Computed values

- aqueous cleavage of the Si-Si bond of SiH2(OH)-SiH2CH3 (a cluster model of carbon-doped silicon) by OH⁻, 3 additional explicit water molecules, 1 M etchant, associative pathway, not the lowest path found: r2SCAN-D4/SMD//B3LYP-D4 (remark: this method missed its lab check) activation free energy at 25 °C (largest rise from the reactants or any earlier minimum) 67.5 kJ/mol
- Si–H bond cleavage by H2O in the Si(GeH3)(OH)2–H cluster model of SiGe in aqueous solution, in neat water with 3 additional explicit waters, associative route: ωB97M-V/C-PCM//B3LYP-D4 (remark: this method missed its lab check) activation free energy at 25 °C (largest rise from the reactants or any earlier minimum) 102.1 kJ/mol, decadic logarithm of the Eyring–Polanyi rate per bond in s⁻¹ at 25 °C in neat water -5.1
- water-induced splitting of the Si–N linkage of Si(NH2)2F-NHSiH3 (a molecular model of silicon nitride) in aqueous media, in neat water with 2 additional explicit waters, associative route: LC-ωPBE-D3(BJ)/SMD//B3LYP-D4 (remark: this method missed its lab check; ωB97M-V's Si-N barriers are far below those from measured etch rates) activation free energy at 25 °C (largest rise from the reactants or any earlier minimum) 62.5 kJ/mol, decadic logarithm of the Eyring–Polanyi rate per bond in s⁻¹ at 25 °C in neat water 1.8
- aqueous-phase reaction of H2F3⁻ with Ge(GeH3)(OH)2-GeH3 (Ge cluster model) that breaks the Ge-Ge bond, with 3 extra explicit water molecules and 1 M etchant, via an associative route: ωB97M-V/SMD//B3LYP-D4 (remark: this method missed its lab check; ωB97M-V's barriers for Ge and SiGe are far above those from measured etch rates) activation free energy at 25 °C (largest rise from the reactants or any earlier minimum) 118.8 kJ/mol, log10 k (Eyring, per bond, k in s⁻¹, 25 °C, 1 M etchant) -8.0, log k_2 (Eyring, per bond, k_2 in M⁻¹ s⁻¹, 25 °C, infinite dilution) -8.0
- rupture of the silicon-silicon bond in SiH(OSiH3)(SiH3)-SiH3 (a molecular model of native oxide on Si) on attack by the HF2⁻ ion in water, with 3 extra explicit water molecules and 1 M etchant, via an associative route: ωB97M-V/SMD//B3LYP-D4 (remark: this method missed its lab check; rough, as its top isn't a saddle) activation free energy at 25 °C (largest rise from the reactants or any earlier minimum) 77.9 kJ/mol, log10 k (Eyring, per bond, k in s⁻¹, 25 °C, 1 M etchant) -0.8, log k_2 (Eyring, per bond, k_2 in M⁻¹ s⁻¹, 25 °C, infinite dilution) -0.8
- oxidation of the Ge–Si bond in the SiGe cluster model GeF3-SiH3 by H2O2 in aqueous solution, with 3 more explicit water molecules and 1 mol dm⁻³ etchant, oxidation in more than one step, not the most favourable route found: ωB97M-V/SMD//B3LYP-D4 (remark: this method missed its lab check; rough, as a constrained structure stands in for a saddle; ωB97M-V's barriers for Ge and SiGe are far above those from measured etch rates) activation free energy at 25 °C (largest rise from the reactants or any earlier minimum) 80.8 kJ/mol
- the aqueous cleavage of the Si-O bond of Si(OSiH3)F2-OSiH3 (a cluster model of SiO2) by water (helped by NH4⁺), 3 further explicit waters, etchant at 1 mol/L, associative path: r2SCAN-D4/SMD//B3LYP-D4 (remark: this method missed its lab check) activation free energy at 25 °C (largest rise from the reactants or any earlier minimum) 52.2 kJ/mol, log10 k (Eyring, per bond, k in s⁻¹, 25 °C, 1 M etchant) 3.7
- H3PO4-assisted hydrolysis of the Si–N bond in the silicon nitride cluster model Si(NHSiH3)F2-NHSiH3 in aqueous solution, with 3 extra explicit water molecules and 1 M etchant, via an associative route: LC-ωPBE-D3(BJ)/SMD//B3LYP-D4 (remark: this method missed its lab check; ωB97M-V's Si-N barriers are far below those from measured etch rates) activation free energy at 25 °C (largest rise from the reactants or any earlier minimum) 69.7 kJ/mol, log10 k (Eyring, per bond, k in s⁻¹, 25 °C, 1 M etchant) 0.6
- HF attack on cluster-modeled low-k organosilicate (Si(OH)3-CH3) in water with Si-C bond rupture, 3 further explicit waters, etchant at 1 mol/L, a second alternative to the lowest path found, dissociative path: LC-ωPBE-D3(BJ)/SMD//B3LYP-D4 (remark: this method missed its lab check; rough, as a constrained structure stands in for a saddle) activation free energy at 25 °C (largest rise from the reactants or any earlier minimum) 183.2 kJ/mol
- wet-chemical oxidation of the Ge-Si bond in native-oxide-capped SiGe (Ge(OSiH3)3-SiH3 cluster) by aqueous H2O2, multistep oxidation in 1 M etchant with 3 extra explicit solvent waters: ωB97M-V/SMD//B3LYP-D4 (remark: this method missed its lab check; ωB97M-V's barriers for Ge and SiGe are far above those from measured etch rates) activation free energy at 25 °C (largest rise from the reactants or any earlier minimum) 78.7 kJ/mol, log10 k (Eyring, per bond, k in s⁻¹, 25 °C, 1 M etchant) -1.0, log k_2 (Eyring, per bond, k_2 in M⁻¹ s⁻¹, 25 °C, infinite dilution) -1.0
- aqueous cleavage of the Sb-O bond of Sb(OH)2-OSb(OH)2 (a cluster model of the native oxide of a III-V compound of Sb) by water, in pure water, 3 extra waters treated explicitly, associative pathway other than the most favorable one found: r2SCAN-D4/SMD//B3LYP-D4 (remark: this method missed its lab check; rough, as a constrained structure stands in for a saddle) activation free energy at 25 °C (largest rise from the reactants or any earlier minimum) 58.9 kJ/mol
- the aqueous cleavage of the Ge-O bond of GeH3-OH by HF2⁻, 3 further explicit waters, etchant at 1 mol/L, an alternative to the lowest path found, associative path: ωB97M-V/SMD//B3LYP-D4 (remark: this method missed its lab check; rough, as a constrained structure stands in for a saddle) activation free energy at 25 °C (largest rise from the reactants or any earlier minimum) 59.5 kJ/mol
- reaction Si(SiH3)2(OH)-SiH3 + HF2⁻ (Si-Si cleavage, aqueous, Si cluster model), with 6 extra explicit water molecules and 1 M etchant, via an associative route: PBE0-D3(BJ)/SMD//B3LYP-D4 (remark: this method missed its lab check) activation free energy at 25 °C (largest rise from the reactants or any earlier minimum) 87.8 kJ/mol, log10 k (Eyring, per bond, k in s⁻¹, 25 °C, 1 M etchant) -2.6
- wet-etch step in which acid hydrolysis with H3O⁺(aq) breaks the B-O bond of B(OH)2-OSi(OH)3 (model cluster for borosilicate glass), 3 additional explicit water molecules, 1 M etchant, associative pathway, not the lowest path found: r2SCAN-D4/SMD//B3LYP-D4 (remark: this method missed its lab check; probably too high, as the hydronium must stay beside the bond) activation free energy at 25 °C (largest rise from the reactants or any earlier minimum) 64.3 kJ/mol
- hydrolysis of the Si–O bond in the SiO2 cluster model Si(OSiH3)(OH)F-OSiH3 by H2O in aqueous solution, in neat water with 3 additional explicit waters, associative route: ωB97M-V/SMD//B3LYP-D4 (remark: this method missed its lab check) activation free energy at 25 °C (largest rise from the reactants or any earlier minimum) 58.2 kJ/mol, decadic logarithm of the Eyring–Polanyi rate per bond in s⁻¹ at 25 °C in neat water 2.6
- hydrolysis of the Mo–O bond in the MoO3 cluster model MoO2(OH)-OMoO2OH by H2O in aqueous solution, hydrolysis in pure water, 3 additional explicit water molecules: PBE0-D3(BJ)/SMD//B3LYP-D4 (remark: this method missed its lab check; rough, as its top isn't a saddle; the metal has fewer neighbors than in many solids, so may react far more easily than its film; the metal may hold too few waters; ωB97M-V's barriers on metals are below measured ones; forms with a further bridge, which can be much lower, were left out) activation free energy at 25 °C (largest rise from the reactants or any earlier minimum) 25.6 kJ/mol, decadic logarithm of the Eyring–Polanyi rate per bond in s⁻¹ at 25 °C in neat water 8.3
- the aqueous cleavage of the Ge-S bond of GeH2(OH)-SGeH3 (a cluster model of GeS2) by HBr, 3 further explicit waters, etchant at 1 mol/L, its parts already together, direct path with no adduct: LC-ωPBE-D3(BJ)/SMD//B3LYP-D4 (remark: this method missed its lab check) activation free energy at 25 °C (largest rise from the reactants or any earlier minimum) 72.4 kJ/mol, base-10 logarithm of the per-bond Eyring rate in s⁻¹ at 25 °C and a pre-associated etchant concentration of 1 mol L⁻¹ 0.1
- aqueous oxidation of the Si-Ge bond of SiH-Ge at a corner of a ten-atom cage cut from silicon and capped with H, as on a (111) face, with Si elsewhere (a cluster model of SiGe) by H2O2, multistep oxidation in 1 M etchant with 3 extra explicit solvent waters: ωB97M-V/C-PCM//B3LYP-D4 (remark: this method missed its lab check; ωB97M-V's barriers for Ge and SiGe are far above those from measured etch rates) activation free energy at 25 °C (largest rise from the reactants or any earlier minimum) 148.2 kJ/mol, log10 k (Eyring, per bond, k in s⁻¹, 25 °C, 1 M etchant) -13.2
- aqueous cleavage of the Si-O bond of SiF2-O in the ring SiF2O(SiH2O)2 (a cluster model of strained SiO2) by water, in pure water, 3 extra waters treated explicitly, associative pathway other than the most favorable one found: LC-ωPBE-D3(BJ)/SMD//B3LYP-D4 (remark: this method missed its lab check) activation free energy at 25 °C (largest rise from the reactants or any earlier minimum) 38.6 kJ/mol
- aqueous-phase reaction of H3PO4 with the borosilicate glass cluster model Si(OH)3-OB(OH)3⁻ that breaks the Si–O bond, with 3 extra explicit water molecules and 1 M etchant, via an associative route: ωB97M-V/C-PCM//B3LYP-D4 (remark: this method missed its lab check) activation free energy at 25 °C (largest rise from the reactants or any earlier minimum) 64.4 kJ/mol, log10 k (Eyring, per bond, k in s⁻¹, 25 °C, 1 M etchant) 1.5
- OH⁻-induced rupture of the Si–C bond of SiF3-CH(SiH3)2 (a molecular model of SiC or SiCO) in aqueous media, with 3 extra explicit water molecules and 1 M etchant, via an associative route: LC-ωPBE-D3(BJ)/SMD//B3LYP-D4 (remark: this method missed its lab check) activation free energy at 25 °C (largest rise from the reactants or any earlier minimum) 137.9 kJ/mol, log10 k (Eyring, per bond, k in s⁻¹, 25 °C, 1 M etchant) -11.4
- the aqueous cleavage of the Si-O bond of Si(OH)3-OSiF3 (a cluster model of SiO2) by H3PO4, 3 further explicit waters, etchant at 1 mol/L, associative path: r2SCAN-D4/SMD//B3LYP-D4 (remark: this method missed its lab check) activation free energy at 25 °C (largest rise from the reactants or any earlier minimum) 60.4 kJ/mol, log10 k (Eyring, per bond, k in s⁻¹, 25 °C, 1 M etchant) 2.2
- Hf-N bond-breaking reaction in wet etching of an oxidized hafnium nitride surface (modeled as the cluster Hf(OH)3-NH2) by aqueous HF2⁻, 3 additional explicit H₂O, etchant at 1 mol L⁻¹, path starting with binding of the new group at the metal center: r2SCAN-D4/SMD//B3LYP-D4 (remark: this method missed its lab check; the metal has fewer neighbors than in many solids, so may react far more easily than its film; the metal may hold too few waters; ωB97M-V's barriers on metals are below measured ones) activation free energy at 25 °C (largest rise from the reactants or any earlier minimum) 49.2 kJ/mol, log10 k (Eyring, per bond, k in s⁻¹, 25 °C, 1 M etchant) 4.2
- Si-O bond-breaking step in wet etching of low-k OSG (modeled by the Si(OSiH3)2(CH3)-OSiH3 cluster) by H3PO4 plus H3O⁺ in water, 3 additional explicit water molecules, 1 M preassociated etchant, direct pathway without adduct formation: ωB97M-V/SMD//B3LYP-D4 (remark: this method missed its lab check) activation free energy at 25 °C (largest rise from the reactants or any earlier minimum) 70.8 kJ/mol, base-10 logarithm of the per-bond Eyring rate in s⁻¹ at 25 °C and a pre-associated etchant concentration of 1 mol L⁻¹ 0.4
- silicon–hydrogen bond cleavage in Si(OH)2F-H by HF under aqueous conditions, 3 additional explicit water molecules, 1 M etchant, associative pathway, not the lowest path found: LC-ωPBE-D3(BJ)/SMD//B3LYP-D4 (remark: this method missed its lab check) activation free energy at 25 °C (largest rise from the reactants or any earlier minimum) 76.2 kJ/mol
- aqueous-phase F⁻ attack that cleaves the Si–N bond of the SiN_x model cluster Si(OH)3-NH2, no further explicit waters, etchant at 1 mol/L, associative path: LC-ωPBE-D3(BJ)/SMD//B3LYP-D4 (remark: this method missed its lab check; with so few waters the separated reactants lie too high, so the etchant seems too reactive; ωB97M-V's Si-N barriers are far below those from measured etch rates) activation free energy at 25 °C (largest rise from the reactants or any earlier minimum) 58.3 kJ/mol, log10 k (Eyring, per bond, k in s⁻¹, 25 °C, 1 M etchant) 2.6
- aqueous oxidation of the Si-Si bond of SiH3-SiH3 (a cluster model of silicon) by H2O2 with HCl, 3 further explicit waters, etchant at 1 mol/L, its parts already together, an alternative to the lowest path found, multistep oxidation: ωB97M-V/SMD//B3LYP-D4 (remark: this method missed its lab check) activation free energy at 25 °C (largest rise from the reactants or any earlier minimum) 142.0 kJ/mol
- the aqueous oxidation of the Si-Si bond of Si(SiH3)(OH)2-SiH3 (a cluster model of silicon) by peracetic acid with HF, 3 further explicit waters, etchant at 1 mol/L, its parts already together, an alternative to the lowest path found, multistep oxidation: r2SCAN-D4/SMD//B3LYP-D4 (remark: this method missed its lab check) activation free energy at 25 °C (largest rise from the reactants or any earlier minimum) 56.9 kJ/mol
- aqueous Ga(OH)2(H2O)-AsH2 + OH⁻ reaction (Ga–As cleavage, GaAs cluster model), 3 further explicit waters, etchant at 1 mol/L, an alternative to the lowest path found, hydrolysis: LC-ωPBE-D3(BJ)/SMD//B3LYP-D4 (remark: this method missed its lab check; the metal has fewer neighbors than in many solids, so may react far more easily than its film; the metal may hold too few waters; ωB97M-V's barriers on metals are below measured ones) activation free energy at 25 °C (largest rise from the reactants or any earlier minimum) 101.1 kJ/mol
- aqueous reaction Si(NH2)2NH(SiH2NH)3 (ring cluster model of silicon nitride) + HF with Si–N cleavage at Si(NH2)2-NH, with 3 extra explicit water molecules and 1 M etchant, via an associative route: r2SCAN-D4/SMD//B3LYP-D4 (remark: this method missed its lab check; probably overstates the barrier, as another protonated group would leave first; ωB97M-V's Si-N barriers are far below those from measured etch rates) activation free energy at 25 °C (largest rise from the reactants or any earlier minimum) 52.8 kJ/mol, log10 k (Eyring, per bond, k in s⁻¹, 25 °C, 1 M etchant) 3.5
- neutral hydrolysis of the Si–N bond in SiH2(NH2)-NHSiH3 (a cluster model of H-rich nitride or polysilazane) in aqueous solution, in neat water with 3 additional explicit waters, associative route: ωB97M-V/SMD//B3LYP-D4 (remark: this method missed its lab check; ωB97M-V's Si-N barriers are far below those from measured etch rates) activation free energy at 25 °C (largest rise from the reactants or any earlier minimum) 82.6 kJ/mol, decadic logarithm of the Eyring–Polanyi rate per bond in s⁻¹ at 25 °C in neat water -1.7
- water-induced Si–O bond rupture in a low-κ organosilicate modeled as a Si(CH3)2(OH)-OSi(OH)3 cluster in aqueous solution, in pure water, 3 extra waters treated explicitly, associative pathway other than the most favorable one found: LC-ωPBE-D3(BJ)/SMD//B3LYP-D4 (remark: this method missed its lab check) activation free energy at 25 °C (largest rise from the reactants or any earlier minimum) 134.4 kJ/mol